| Compound | Case | Method | Remark | Shortest bond from adsorbate C to surface Mo [Å] | Shortest bond from adsorbate H to surface Mo [Å] | Shortest bond from adsorbate O to surface Mo [Å] | Longest C-H bond length within the adsorbate [Å] | C-C bond length within the adsorbate [Å] | C-O bond length within the adsorbate [Å] |
|---|---|---|---|---|---|---|---|---|---|
| CH$_3$CHOH on Mo(110) with 4.5 preadsorbed N(CH$_3$)$_2$ per nm² | slab cell with a surface area of 1.12 nm² | rev-vdW-DF2 | the layer rearranges into a higher form than its reference, and a lower one may exist | 2.22 | 2.12 | 2.26 | 1.12 | 1.53 | 1.49 |